Zn16Sn16O47S in P1 / r2SCANh / calculated band gap: 2.40 eV
Sc6Pd6CuAl16 in Fm-3m, interstitial N / r2SCAN / binding energy of one added N atom: 1.76 eV / volume that one added N atom takes up: 5.2 Å³ / change of the cell's net moment with one N atom added: 0.00 μB
antiperovskite La3AlC, compare: mixture / RPBE / volume in RPBE: 28.95 Å³ per atom / formation energy in RPBE: -0.195 eV per atom
NaLi3V4O12 in P1, no spin / r2SCAN / density: 2.96 g/cm³ / cohesive energy: 5.43 eV/atom
MnAl in C2/m / r2SCAN / volume: 14.0 Å³ per atom
TmTa2Pt15Sn2 in R-3m / r2SCAN (remark: 4f levels left out) / calculated band gap: 0.00 eV
BaCu2O4 in Pnma / r2SCAN+rVV10 / bulk modulus: 62 GPa
KNaSi4O9 in P-1 / r2SCAN / density: 2.39 g/cm³ / cohesive energy: 5.89 eV/atom